First-principles data

r2SCAN+D3(BJ) predicts that ZnO (zinc(II) oxide) (P3m1) (remark: doubtful) has a mean electronic relative permittivity of 4.444 and a long-wavelength refractive index (mean over directions) of 2.108. Experimentally, ZnO (P63mc) has a refractive index of 2.008 (298 K). Experimentally, ZnO (wurtzite, P63mc) has an electronic permittivity of 3.74. DFT (PBEsol) gives Mg2HgZn2Te5 (R3m) (remark: doubtful) a mean electronic relative permittivity of 8.645 and a long-wavelength refractive index (mean over directions) of 2.940. DFT (PBEsol) gives HgHfF6 (R-3) a mean electronic relative permittivity of 2.400 and a long-wavelength refractive index (mean over directions) of 1.549. DFT (PBEsol) predicts that HfTi2Pt4P4 (I-42m) (remark: doubtful) has a mean electronic relative permittivity of 18.29, a mean lattice thermal conductivity at 300 K of 6.269 W/(m K), a lattice thermal conductivity across the c axis at 300 K of 6.586 W/(m K), a lattice thermal conductivity along the c axis at 300 K of 5.634 W/(m K), a mean lattice thermal conductivity at 300 K with a single isotope of each element of 6.290 W/(m K) and a long-wavelength refractive index (mean over directions) of 4.277. r2SCAN+D4 predicts that Ga3PO7 (R3m) has a mean electronic relative permittivity of 3.203, a long-wavelength refractive index (mean over directions) of 1.790 and a birefringence (extraordinary less ordinary index) of 0.015. DFT (PBEsol) predicts that CsMgAuSe2 (Cmme) has a mean electronic relative permittivity of 5.439 and a long-wavelength refractive index (mean over directions) of 2.332. HLE16 gives CaCdO2 (R-3m) a mean electronic relative permittivity of 3.814, a long-wavelength refractive index (mean over directions) of 1.953 and a birefringence (extraordinary less ordinary index) of -0.032. DFT (PBEsol) predicts that CaZn3SeTe3 (R3m) (at 2 GPa) has a mean electronic relative permittivity of 7.479 and a long-wavelength refractive index (mean over directions) of 2.735. DFT (PBEsol) gives Li2LaBiSe2S2 (P2/m) a mean electronic relative permittivity of 8.422 and a long-wavelength refractive index (mean over directions) of 2.902. DFT (PBEsol) predicts that Ca4NBiTe (Cmcm) (remark: doubtful) has a mean electronic relative permittivity of 9.421 and a long-wavelength refractive index (mean over directions) of 3.069. DFT (PBEsol) gives Cd4SrO5 (I4/m) (remark: doubtful) a mean electronic relative permittivity of 6.212 and a long-wavelength refractive index (mean over directions) of 2.492. r2SCAN+D3(BJ) gives Ra2ZrTiO6 (Fm-3m) a mean electronic relative permittivity of 5.233, a long-wavelength refractive index (mean over directions) of 2.288 and a birefringence (extraordinary less ordinary index) of 0.000. SOGGA gives YScO4 (Cm) (biaxially strained by +2% in the (010) plane) a mean electronic relative permittivity of 4.616 and a long-wavelength refractive index (mean over directions) of 2.149. DFT (PBEsol) predicts that Co4P4SeS3 (R3) (biaxially strained by +2.4% in the (10-10) plane) (remark: doubtful) has a mean electronic relative permittivity of 22.08 and a long-wavelength refractive index (mean over directions) of 4.699. DFT-LDA gives BaHfN2 (P4/nmm) (remark: doubtful) a mean electronic relative permittivity of 7.625 and a long-wavelength refractive index (mean over directions) of 2.761. DFT (PBEsol) gives SrAs2SeS3 (P1) (remark: doubtful: it relaxed to a cell whose proportions differ from the given one's by over 8%) a mean electronic relative permittivity of 8.211 and a long-wavelength refractive index (mean over directions) of 2.865. DFT (r2SCAN) predicts that CsInBr2 (R-3m) (ε_biax = +2.25% in the (0001) plane, all other strains zero) has a mean electronic relative permittivity of 3.317, a long-wavelength refractive index (mean over directions) of 1.821 and a birefringence (extraordinary less ordinary index) of -0.094. DFT (PBEsol) gives Sr2InBiO6 (C2/m) (remark: doubtful) a mean electronic relative permittivity of 5.520 and a long-wavelength refractive index (mean over directions) of 2.350. SG4 predicts that SrCaAl2Si2O8F2 (C2) (biaxially strained by -2.25% in the (010) plane) has a mean electronic relative permittivity of 2.982 and a long-wavelength refractive index (mean over directions) of 1.727. DFT (PBEsol) predicts that BaSrTe2 (P4/mmm) (under 3 GPa pressure) (remark: doubtful) has a mean electronic relative permittivity of 6.683, a mean lattice thermal conductivity at 300 K of 9.370 W/(m K), a lattice thermal conductivity across the c axis at 300 K of 9.805 W/(m K), a lattice thermal conductivity along the c axis at 300 K of 8.500 W/(m K), a mean lattice thermal conductivity at 300 K with a single isotope of each element of 9.565 W/(m K) and a long-wavelength refractive index (mean over directions) of 2.585. DFT (PBEsol) predicts that Ag2Al2STeSe2 (C2) (biaxially strained by -1% in the (001) plane) (remark: doubtful) has a mean electronic relative permittivity of 7.580 and a long-wavelength refractive index (mean over directions) of 2.753. DFT-LDA predicts that CaMgSeS (Amm2) has a mean electronic relative permittivity of 5.472 and a long-wavelength refractive index (mean over directions) of 2.339. DFT (r2SCAN) gives AgHfNbO5 (C2/c) a mean electronic relative permittivity of 3.980 and a long-wavelength refractive index (mean over directions) of 1.995. AM05 predicts that KRbPdO2 (C2/m) has a mean electronic relative permittivity of 4.427 and a long-wavelength refractive index (mean over directions) of 2.104.